Simulation summary

HSE06 hybrid DFT gives a defect pair of Ga-site Cd and interstitial F (Cd$_\text{Ga}$–F$_\text{i}$) in wurtzite gallium(III) nitride (#186) (charge -1, spin 1/2, about C1 symmetry, nucleus: Ga with 4 N at 1.93 to 1.95 Å, 4.54 Å from the atom with the most spin) (remark: the isotropic part lacks core polarization) a principal value of A(⁶⁹Ga) closest to zero of 6.92 MHz, a gallium-69 hyperfine parameter along the principal axis of second-strongest coupling of 7.25 MHz and a largest-magnitude principal value of the ⁶⁹Ga hyperfine tensor of 20.3 MHz.
HSE06 hybrid DFT gives Ga-site Hg (Hg$_\text{Ga}$) in β-gallia (#12) (charge +1, spin 1, on the Ga site with 6 O at a mean 2.00 Å, about Cs symmetry, nucleus: Ga with 4 O at 1.82 to 1.86 Å, 3.39 Å from the atom with the most spin, mean of 2 alike) (remark: the isotropic part lacks core polarization) a principal value of A(⁶⁹Ga) closest to zero of -17.3 MHz, a gallium-69 hyperfine parameter along the principal axis of second-strongest coupling of -19.9 MHz and a largest-magnitude principal value of the ⁶⁹Ga hyperfine tensor of -20.4 MHz.